According to PBE, Rh$_{2}$LiB$_{2}$ in Fddd has a crystal density of 5.70 g/cm^3, a formation energy ΔE$_{cp}$ relative to the most competing phases of 136 meV/atom, a cohesive energy E$_{c}$ of 5.42 eV atom⁻¹ and a DOS at E$_{F}$ of 0.20 per eV per atom. At the r²SCAN+U level, Rb2FeF7 in I4/mmm shows a mean atomic volume of 16.1 Å³/atom. According to r²SCAN, Si$_{4}$As$_{2}$S$_{11}$ in Cm has a heat of formation of -0.54 eV atom⁻¹. At the r²SCAN level, TaMoC in P3m1 (no spin) shows a bulk modulus B of 274 GPa. At the r²SCAN+U level, Mn3O4 in Pbam shows a calculated smallest direct gap of 1.16 eV. According to PBE, LaKSe$_{2}$ in R$\bar{3}$m has a mean atomic volume of 32.9 Å³/atom. At the r²SCAN+U level, ZnAgF$_{3}$ in P4/mmm shows a heat of formation of -1.97 eV atom⁻¹. At the r²SCAN level, TmMn6GaGe5 in Cmm2 (remark: 4f moments left out) shows a largest local moment of 3.18 Bohr magnetons, a magnetic polarization J of 0.00 T, a magnitude of the spin polarization at the Fermi level of 0.0 % and a min(E$_{non}$-FM) − E$_{FM}$ of -24 meV per magnetic atom.